| Crystal | Space group | Method | Remark | Magnetic moment [μB per atom] |
|---|---|---|---|---|
| MgCd2S3 | Cmc21 | r²SCAN+rVV10 | - | 0.00 |
| Li2Pt4ZnAl | P4/mmm | r²SCAN | - | 0.00 |
| ZnFe2RuO6 (zinc iron ruthenium oxide) | R3 | r²SCAN | the magnetic order is undecided | 0.20 |
| FeCoRhSi (iron cobalt rhodium silicide) | F-43m | r²SCAN | - | 1.40 |
| CaCo5 | P6/mmm | r²SCAN | - | 1.46 |
| CuCdBS3 | Cm | HSEsol | - | 0.00 |
| Li2Fe3Ni9P7 (lithium iron nickel phosphide) | P-6 | GGA-PBEsol | the magnetic order is undecided | 0.00 |
| RbCoS2 (rubidium cobalt sulfide) | R-3m | r²SCAN | - | 0.00 |
| 3R beta-indium(III) selenide | - | GGA-PBE | - | 0.00 |
| Cs2RbIrCl6 | Cmmm | r²SCAN+rVV10 | - | 0.00 |
| K2SO4 (potassium sulfate) | P6_3mc | GGA-PBE | - | 0.00 |
| La2MgSb4 (lanthanum magnesium antimonide) | I-4m2 | r²SCAN | - | 0.00 |
| Si2As2Se7 | Imm2 | HSEsol | - | 0.00 |
| GaSi2As | I-42d | r²SCAN+rVV10 | - | 0.00 |
| SrEuCo4P4 | P4/mmm | r²SCAN | - | 0.00 |
| CsLiMg2Bi2 intermetallic | P-3m1 | r²SCAN | - | 0.00 |
| Ca2CoWO6 | P21/c | r²SCAN+U | - | 0.00 |
| CsCuH4 | P4/mmm | r²SCAN | - | 0.00 |
| RbInS2 (rubidium indium sulfide) | I-42d | r²SCAN+rVV10 | - | 0.00 |
| CuCrS2 (copper chromium disulfide) | R3m | r²SCAN+rVV10 | - | 0.00 |
| Ba2TiPoO6 | R3 | r²SCAN+rVV10 | - | 0.00 |
| Sm2O3 | P6322 | r²SCAN | 4f moments left out | 0.00 |
| Fe2Pd3Pt3 intermetallic | Pmmm | r²SCAN | the magnetic order is undecided | 1.17 |
| ZrPdAl intermetallic | P-62m | r²SCAN | - | 0.00 |